Simulation summary

## reaction Al(iPr-amd)(CH3)2* → Al(iPr-amd)(CH3)* + CH3* on Al/Ni-terminated NiAl(110), iPr-amd: N,N'-diisopropylacetamidinate
rev-vdW-DF2 results
remark: this method missed its lab check
activation energy (Ea) relative to the adsorbed reactant state: 0.05 eV
apparent activation energy relative to the gas-phase reactant: -0.77 eV

## reaction cyclo[C(CH2CH3)(SiH2)CHCHCHCH]* → cyclo[C(CH2CH3)(SiH)CHCHCHCH]* + H* on Ni/Si-terminated NiSi(010) (axes b < a < c)
rev-vdW-DF2 results
remark: this method missed its lab check
activation energy (Ea) relative to the adsorbed reactant state: 0.31 eV

## dissociation of adsorbed OH into adsorbed H and O on Si-terminated tetragonal WSi2(112)
RPBE//rev-vdW-DF2 results
remark: the surface itself rearranges
activation energy (Ea) relative to the adsorbed reactant state: 1.67 eV

## C2H2* dissociation into CHC* and H* on the Si-terminated C49-TiSi2(021) surface (a < c < b)
RPBE//rev-vdW-DF2 results
activation energy (Ea) relative to the adsorbed reactant state: 0.66 eV
apparent activation energy relative to the gas-phase reactant: -1.11 eV

## the reaction C6H6* → cyclo[CCHCHCHCHCH]* + H* on Rh(111)
rev-vdW-DF2 results
remark: this method missed its lab check
activation energy (Ea) relative to the adsorbed reactant state: 1.13 eV
apparent activation energy relative to the gas-phase reactant: -1.27 eV

## reaction Mo(CH3C(CH2)(CH3)N)((CH3)3CN)Cl2* → Mo((CH3)3CN)Cl2* + CH3C(CH2)(CH3)N* on Mo(110)
RPBE//rev-vdW-DF2 results
remark: the barrier may be far too high, as the path may not begin at the reactant's lowest pose; further bonds break past the saddle
activation energy (Ea) relative to the adsorbed reactant state: 0.45 eV

## the reaction C2H6* → 2 CH3* on Ru(10-11)
r²SCAN+rVV10//rev-vdW-DF2 results
remark: the same calculation in rev-vdW-DF2 missed its lab check; only an estimate, as no saddle converged
activation energy (Ea) relative to the adsorbed reactant state: 1.80 eV
apparent activation energy relative to the gas-phase reactant: 1.32 eV

## reaction Ti(cyclo[CCHCHCHCH])* → Ti* + cyclo[CCHCHCHCH]* on Al-terminated γ-TiAl(110)
RPBE//rev-vdW-DF2 results
activation energy (Ea) relative to the adsorbed reactant state: 2.19 eV

## SiCl2I(ads) → SiClI(ads) + Cl(ads) on tetragonal MoSi2(110) (Mo/Si termination)
r²SCAN+rVV10//rev-vdW-DF2 results
remark: the same calculation in rev-vdW-DF2 missed its lab check
activation energy (Ea) relative to the adsorbed reactant state: 0.12 eV

## the reaction MoO2Br2* → MoOBr2* + O* on Si-terminated Mo3Si(110)
optB88-vdW//rev-vdW-DF2 results
remark: the same calculation in rev-vdW-DF2 missed its lab check; it probably has a faster way to split
activation energy (Ea) relative to the adsorbed reactant state: 0.76 eV
apparent activation energy relative to the gas-phase reactant: -2.59 eV

## the reaction Al(C2H5)I2* → AlI2* + C2H5* on Al/Sc-terminated Al3Sc(111)
rev-vdW-DF2 results
remark: this method missed its lab check
activation energy (Ea) relative to the adsorbed reactant state: 1.11 eV
apparent activation energy relative to the gas-phase reactant: -1.25 eV

## *CH2N → *HCN + *H on NbSi2(10-12) (Si-terminated)
rev-vdW-DF2 results
remark: this method missed its lab check; the surface itself rearranges
activation energy (Ea) relative to the adsorbed reactant state: 1.30 eV

## the reaction CH3CHNCH3* → CH3CNCH3* + H* on Al-terminated θ-CuAl2(001)
r²SCAN+rVV10//rev-vdW-DF2 results
remark: the same calculation in rev-vdW-DF2 missed its lab check
activation energy (Ea) relative to the adsorbed reactant state: 1.22 eV
apparent activation energy relative to the gas-phase reactant: -1.20 eV

## COOH* fragmentation step giving CO* + OH* on a TiN(100) slab with an N/Ti mixed termination
rev-vdW-DF2 results
remark: this method missed its lab check; the saddle is mainly another motion than the bond's breaking
activation energy (Ea) relative to the adsorbed reactant state: 0.40 eV

## *SiCl2F2 → *SiCl2F + *F on CoSi2(111) (Si-terminated)
r²SCAN+rVV10//rev-vdW-DF2 results
remark: the same calculation in rev-vdW-DF2 missed its lab check
activation energy (Ea) relative to the adsorbed reactant state: 1.18 eV
apparent activation energy relative to the gas-phase reactant: 0.84 eV

## elementary step *SiHN(C(CH3)(NCH3))(CH3) → *SiN(C(CH3)(NCH3))(CH3) + *H over NiSi2(111) (Si-terminated)
r²SCAN+rVV10//rev-vdW-DF2 results
remark: the same calculation in rev-vdW-DF2 missed its lab check
activation energy (Ea) relative to the adsorbed reactant state: 0.46 eV

## CH2CNC* → CH2C* + CN* on Co(0001)
r²SCAN+rVV10//rev-vdW-DF2 results
remark: the same calculation in rev-vdW-DF2 missed its lab check
activation energy (Ea) relative to the adsorbed reactant state: 0.19 eV

## reaction SiH2Cl* → SiH2* + Cl* on Si-terminated ZrSi2(021) (axes c < a < b)
optB88-vdW//rev-vdW-DF2 results
remark: the same calculation in rev-vdW-DF2 missed its lab check; the barrier may be too low, as DFT didn't follow the whole path
activation energy (Ea) relative to the adsorbed reactant state: 0.34 eV

## *C2H4 → *CH2CH + *H over Ir(211)
r²SCAN+rVV10//rev-vdW-DF2 results
remark: the same calculation in rev-vdW-DF2 missed its lab check
activation energy (Ea) relative to the adsorbed reactant state: 0.19 eV
apparent activation energy relative to the gas-phase reactant: -2.07 eV

## *CH3CH2CHC → *CH3CHCHC + *H over W(110)
rev-vdW-DF2 results
remark: this method missed its lab check
activation energy (Ea) relative to the adsorbed reactant state: 0.32 eV

## the reaction Co(CO)(NO)* → Co(NO)* + CO* on Co/Si-terminated CoSi(100) precovered with 15.4 Si per nm², 1.17 nm² cell
optB88-vdW//rev-vdW-DF2 results
remark: the same calculation in rev-vdW-DF2 missed its lab check on clean surfaces' barriers; the surface itself rearranges; the layer rearranges into a higher form than its reference, and a lower one may exist
activation energy (Ea) relative to the adsorbed reactant state: 1.30 eV

## Al/Ir-terminated IrAl(110): AlH2(N(CH3)2)* -> AlH(N(CH3)2)* + H*
optB88-vdW//rev-vdW-DF2 results
remark: the same calculation in rev-vdW-DF2 missed its lab check; a bond is so stretched that an adsorbate may be little more than its pieces
activation energy (Ea) relative to the adsorbed reactant state: 0.15 eV

## the reaction MoO2Cl2* → MoO2Cl* + Cl* on Si-terminated Mo5Si3(110)
rev-vdW-DF2 results
remark: this method missed its lab check; the barrier may be too low, as DFT didn't follow the whole path; it probably has a faster way to split
activation energy (Ea) relative to the adsorbed reactant state: 0.53 eV
apparent activation energy relative to the gas-phase reactant: -2.13 eV

## the reaction Hf(N(CH3)2)2* → Hf(N(CH3)2)* + N(CH3)2* on Si-terminated HfSi(210) (axes b < c < a)
RPBE//rev-vdW-DF2 results
remark: the saddle has no imaginary mode on a rigid slab
activation energy (Ea) relative to the adsorbed reactant state: 1.42 eV